Calculated properties

Crystal	Space group	Theory	E<sub>f</sub> [eV per atom]
Sc<sub>2</sub>GeTe<sub>4</sub>	C2/m	r2SCAN meta-GGA	-1.0
ThNi<sub>5</sub>P<sub>2</sub>	Immm	DFT (PBEsol)	-0.8
Sc4HfN4	I4/m	r2SCAN meta-GGA	-1.9
YPaO<sub>4</sub>	I4<sub>1</sub>/amd	r2SCAN meta-GGA	-4.0